Computed values

| compound | space group | case | functional | remark | solution energy relative to the elemental solute [eV] |
|---|---|---|---|---|---|
| marcasite-type cobalt diselenide | - | Zr in dilute solid solution | r2SCAN meta-GGA | it replaces Co; with a chemical potential of -1.01 eV for the replaced atom | -1.94 |
| 211 MAX phase chromium aluminum carbide | - | dilute N incorporated on the C sublattice | r2SCAN meta-GGA | with a chemical potential of -0.06 eV for the replaced atom | -1.26 |
| NbN (niobium nitride) | Fm-3m, #225 | dilute Hf incorporated on the Nb sublattice | r2SCAN meta-GGA | with a chemical potential of -0.69 eV for the replaced atom | -2.46 |
| AlFe7 | I4/mmm, #139 | Zr in dilute solid solution | r2SCAN meta-GGA | it replaces Al; with a chemical potential of -0.83 eV for the replaced atom | 0.65 |
| MnPt | P4/mmm | dilute S solute | r2SCAN meta-GGA | it replaces Pt; with a chemical potential of -1.32 eV for the replaced atom | 1.64 |
| WC-type molybdenum mononitride | P-6m2, #187 | Mn in dilute solid solution | r2SCAN meta-GGA | it replaces Mo; with a chemical potential of 0.0 eV for the replaced atom | -0.88 |
| ZnPdPr | P-62m, #189 | Cu in dilute solid solution | r2SCAN meta-GGA | it replaces Pd; with a chemical potential of -1.32 eV for the replaced atom | -0.13 |
| rock-salt tantalum nitride | - | W in dilute solid solution | r2SCAN meta-GGA | it replaces Ta; with a chemical potential of -0.6 eV for the replaced atom | 1.75 |
| Zr6CoGa2 | P-62m | dilute Al solute | r2SCAN meta-GGA | it replaces Ga; with a chemical potential of -1.59 eV for the replaced atom | -1.22 |
| C40 niobium disilicide | P6_222, #180 | dilute B incorporated on the Si sublattice | r2SCAN meta-GGA | with a chemical potential of -0.3 eV for the replaced atom | 1.36 |
| laitakarite (Bi4Se3) | R-3m, #166 | Sb in dilute solid solution | r²SCAN+rVV10 | it replaces Bi; with a chemical potential of 0.0 eV for the replaced atom | -0.01 |
| Cu3Au-type PtNi3 | - | Zr in dilute solid solution | r2SCAN meta-GGA | it replaces Ni; with a chemical potential of -0.05 eV for the replaced atom | -1.54 |
| orthorhombic dicobalt silicide | - | V in dilute solid solution | r2SCAN meta-GGA | it replaces Co; with a chemical potential of 0.0 eV for the replaced atom | -0.27 |
| CoSn | P6/mmm | dilute Mn solute | r2SCAN meta-GGA | it replaces Co; with a chemical potential of 0.0 eV for the replaced atom | -0.26 |
| L10 CoPt | P4/mmm | dilute Sn solute | r2SCAN meta-GGA | it replaces Co; with a chemical potential of -0.1 eV for the replaced atom | -0.44 |
| L12 Ni3Mn | - | Ir in dilute solid solution | r2SCAN meta-GGA | it replaces Mn; with a chemical potential of -0.81 eV for the replaced atom | -0.32 |